With PBEsol, we obtain for VFe in Pm-3m ((001) plane strained biaxially by -3%, remaining dimensions unchanged) (remark: without LO-TO splitting) a maximum zone-center phonon frequency (no LO-TO splitting) of 239 cm^-1. With r²SCAN, we obtain for HgPb2ZnTe4 in C2/m (on the lattice of HgSn2ZnTe4) a D(E) averaged from about 0.2 eV below to about 0.2 eV above E_F of 0.263 states/eV per atom. With PBEsol, we obtain for In2Cu2AuPdZr2 in P-4m2 (keeping the Zr2PdNiCu2In2 lattice) a ρ_ph(300 K) in the ab plane of 17.25 micro-ohm cm, a phonon-limited resistivity along the c axis at 300 K of 18.84 micro-ohm cm, a λ of 0.221 and an electronic mean free path ℓ at 300 K of 11.95 nm. With PET-OMat-S (machine-learned potential), we obtain for NiFe2Mn in I4/mmm ((001)-plane biaxial strain: -1%) a ΔE vs. the undeformed cell of 1.652 meV atom⁻¹ and an average in-plane stress (tensile positive) of -2.310 GPa. With r²SCAN, we obtain for Na2AgF3 in Immm a density of 4.430 g/cc, an average nearest-neighbor distance ⟨d_NN⟩ of 2.290 Å, a length of lattice vector a of 3.273 Å, a unit cell dimension b of 4.726 Å, a cell parameter along the c axis of 10.22 Å and an average nearest-neighbor distance at the 6-coordinate F site of 2.365 Å. With r2SCAN+D3(BJ), we obtain for Sn3S5Se in P31m ((0001)-plane biaxial strain: -1.5%) an out-of-plane strain ε_⊥ for the (0001) orientation of 1.126 %. With PET-OMat-S+D3(BJ) (machine-learned potential), we obtain for Cd4ZnHgSe6 in P1 a volume per atom of 27.7 Å3/atom. With r²SCAN, we obtain for Al4BP5 in R3m a density of 2.409 g/cc, an average nearest-neighbor distance ⟨d_NN⟩ of 2.250 Å, a length of lattice vector a of 3.752 Å, a cell parameter along the c axis of 46.40 Å and an average distance from the P site to the atoms in its nearest-neighbour shell of 2.302 Å.